## tetragonal CoPt in No. 141
r2SCAN meta-GGA results
calculated density: 15.78 g/cm³
E_compound − E_competing phases: 44 meV atom⁻¹
crystal binding energy relative to isolated atoms: 5.30 eV/atom
N(E_F): 0.70 per eV per atom
experiment: CoPt (phase not stated): density 15.7 g/cm³ (X-ray density)

## trigonal BaPb2O3 in No. 147
vdW-DF-cx results
calculated density: 6.90 g/cm³
E_compound − E_competing phases: 52 meV atom⁻¹

## rhombohedral RbLa7Sb4Te4 in No. 166
r2SCAN+rVV10 results
modulus of rigidity: 26 GPa
E-modulus: 66 GPa

## Ru4Si3 in Pnma
r2SCAN meta-GGA results
average vacancy-set energy: 1.23 eV

## Y12Nb3MoO27N in P1, (01-1) surface
r2SCAN meta-GGA results
specific surface energy: 0.9 J/m^2

## hexagonal Ti5Ga4 in No. 193
r2SCAN meta-GGA results
remark: the magnetic order is undecided
max. atomic moment: 0.65 Bohr magnetons
μ_0M: 0.20 T
abs((N_↑ − N_↓)/(N_↑ + N_↓)) at E_F: 0.00 %
energy gain of the FM state over the most stable alternative spin configuration: 1 meV per magnetic atom

## orthorhombic Cd2InGaGe2N6 in No. 33
r2SCAN meta-GGA results
ε_∞ (r2SCAN): 6.27

## B1 PbS
r2SCAN+rVV10 results
calculated density: 7.58 g/cm³
crystal binding energy relative to isolated atoms: 3.76 eV/atom
experiment: density 7.596 g/cm³ (300 K), cohesive energy 570 kJ/mol (heats of formation)

## orthorhombic YRhGeO5 in No. 55, (010) surface plane
r2SCAN meta-GGA results
remark: may be polar
specific surface energy: 1.7 J/m^2

## cubic RbY3F10 in No. 225, (111) surface plane
r2SCAN meta-GGA results
specific surface energy: 0.4 J/m^2

## trigonal Cs2Pd9Pt6Te30 in No. 162
r2SCAN meta-GGA results
bulk modulus B_0: 48 GPa

## trigonal HgSb2O6 in No. 162
r2SCAN+rVV10 results
E_compound − E_competing phases: 0 meV atom⁻¹

## rhombohedral Zr3W2N6 in No. 166, (0001) surface plane
r2SCAN meta-GGA results
vacuum work function: 6.9 eV

## tetragonal Ti2AuC in No. 129
DFT-LDA results
net magnetic moment μ: 0.0 Bohr magnetons per atom

## cubic La3GaO in No. 221
r2SCAN meta-GGA results
calculated density: 6.64 g/cm³
E_compound − E_competing phases: 7 meV atom⁻¹
crystal binding energy relative to isolated atoms: 5.02 eV/atom
N(E_F): 0.54 per eV per atom

## triclinic KPb12MoS14 in No. 1, (130) surface plane
r2SCAN+rVV10 results
remark: may be polar
specific surface energy: 0.4 J/m^2

## HgScInSnS6 in P2/c, (001) surface
r2SCAN+rVV10 results
specific surface energy: 0.5 J/m^2

## CdAl2GeAs4 in I-42m
r2SCAN+rVV10 results
average volume per atom: 24 A^3/atom

## monoclinic Sb8Te in No. 12, (001) surface plane
r2SCAN+rVV10 results
vacuum work function: 4.7 eV

## MgPdUO6 in P312
r2SCAN meta-GGA results
calculated band gap: 1.6 eV

## monoclinic NiNb7S16 in No. 11
r2SCAN+rVV10 results
calculated band gap: 0.1 eV

## PbBi2O4 in C2/m
HSE06 hybrid DFT results
calculated smallest valence-to-conduction band separation at the same k-point: 1.90 eV
calculated E_g (with SOC): 1.61 eV

## Ca3Lu4O9 in C2/m
HSE06 hybrid DFT results
calculated band gap: 4.9 eV

## CsCl-type TiRu
r2SCAN, with faces that a learned potential relaxed and DFT didn't results
formation energy of a 5 nm nanoparticle from MLIP-relaxed slabs (no DFT relaxation): -0.473 eV/atom